{"formula": "(001) monoclinic Cu2CdSiTeSe3 surface", "sg": "Cm, no. 8", "xc": "r2SCAN+rVV10", "γ_surf [J m-2]": 0.43}
{"formula": "(131) orthorhombic Fe5B6 surface", "sg": "Cmmm, no. 65", "case": "treated as non-magnetic", "xc": "r2SCAN", "γ_surf [J m-2]": 1.97}
{"formula": "ScNiSn", "sg": "P-62c", "case": "(10-12) surface, no spin", "xc": "r2SCAN", "γ_surf [J m-2]": 1.34}
{"formula": "(110) cubic Fe3Ge surface", "sg": "Pm-3m, no. 221", "xc": "r2SCAN", "γ_surf [J m-2]": 2.06}
{"formula": "(21-30) hexagonal InMo3Se3 surface", "sg": "P6_3/m, no. 176", "xc": "r2SCAN", "remark": "perhaps lowered by a distortion", "γ_surf [J m-2]": 0.14}
{"formula": "(110) monoclinic BaCaMoF7 surface", "sg": "P2_1/c, no. 14", "xc": "r2SCAN+U", "γ_surf [J m-2]": 0.47}
{"formula": "(001) tetragonal Ti7Al24Sb surface", "sg": "P4/mmm, no. 123", "xc": "r2SCAN", "γ_surf [J m-2]": 1.54}
{"formula": "Mg4Mo2O9", "sg": "P-3c1", "case": "(10-12) surface", "xc": "r2SCAN", "γ_surf [J m-2]": 1.03}
{"formula": "(111) orthorhombic UFeAl surface", "sg": "Amm2, no. 38", "xc": "r2SCAN", "γ_surf [J m-2]": 1.68}
{"formula": "(21-31) rhombohedral In6WO12 surface", "sg": "R-3, no. 148", "xc": "r2SCAN+rVV10", "remark": "perhaps lowered by a distortion", "γ_surf [J m-2]": 1.22}
{"formula": "(13-3) monoclinic Na2ZrO3 surface", "sg": "C2/c, no. 15", "xc": "r2SCAN", "γ_surf [J m-2]": 0.82}
{"formula": "(010) triclinic Zr3Mn2Ni4 surface", "sg": "P-1, no. 2", "xc": "r2SCAN", "γ_surf [J m-2]": 2.14}
{"formula": "(103) tetragonal Ca5Ni2Sb surface", "sg": "I4/mcm, no. 140", "case": "treated as non-magnetic", "xc": "r2SCAN", "γ_surf [J m-2]": 0.73}
{"formula": "triclinic Bi2O2(SO3)", "sg": "P1, no. 1", "case": "(10-1)-oriented surface", "xc": "r2SCAN", "γ_surf [J m-2]": 0.36}
{"formula": "(101) tetragonal CuInSnS4 surface", "sg": "P4_122, no. 91", "xc": "r2SCAN", "remark": "may be polar", "γ_surf [J m-2]": 0.54}
{"formula": "(10-12) hexagonal Er5Ge3C surface", "sg": "P6_3/mcm, no. 193", "xc": "r2SCAN", "γ_surf [J m-2]": 1.15}
{"formula": "(013) orthorhombic Mn2Pd7Au3 surface", "sg": "Fmmm, no. 69", "xc": "r2SCAN", "γ_surf [J m-2]": 1.33}
{"formula": "Sr5Bi3", "sg": "P63/mcm", "case": "(0001) surface", "xc": "PBEsol", "γ_surf [J m-2]": 0.46}
{"formula": "(110) orthorhombic Sc3AlC4 surface", "sg": "Immm, no. 71", "xc": "PBEsol", "γ_surf [J m-2]": 1.72}
{"formula": "(31-2) monoclinic Tb2Pd5Ge2 surface", "sg": "C2/m, no. 12", "xc": "r2SCAN", "γ_surf [J m-2]": 1.19}
{"formula": "K3BiTe3", "sg": "P213", "case": "(210) surface", "xc": "r2SCAN+rVV10", "γ_surf [J m-2]": 0.33}
{"formula": "(210) monoclinic InSb15Br48 surface", "sg": "Cm, no. 8", "xc": "r2SCAN+rVV10", "γ_surf [J m-2]": 0.16}
{"formula": "(100) cubic Zr3AlO surface", "sg": "Pm-3m, no. 221", "xc": "r2SCAN+rVV10", "γ_surf [J m-2]": 1.52}
{"formula": "(10-1) monoclinic LiBa4CaSi8B4O28 surface", "sg": "Cm, no. 8", "xc": "r2SCAN", "γ_surf [J m-2]": 0.92}